First-principles data

crystal; functional; remark; result
C diffusion along the Σ17 (410)[001] symmetric tilt grain boundary in fcc Cu; RPBE; the same calculation in r2SCAN missed its lab check; "total activation energy for diffusion along [001] 0.63 eV; total activation energy for diffusion along [1-40] 1.25 eV; activation energy in the easiest direction minus the bulk value -0.43 eV; difference between grain-boundary and bulk activation energies plus segregation energy (lowest-barrier direction) -1.18 eV"
zirconium diffusion in bulk face-centered cubic rhodium; r2SCAN; this method missed its lab check; total activation energy for diffusion 3.46 eV